Q: What does HISS give for Hf on In's site near the interface of amorphous Al2O3 on bixbyite In2O3(001) (3.7 Å into the bixbyite In2O3 from interface 1) (remark: one site in one model; shallow levels aren't counted)?
A: The stable charge across the gap of bixbyite In2O3 is 1 e.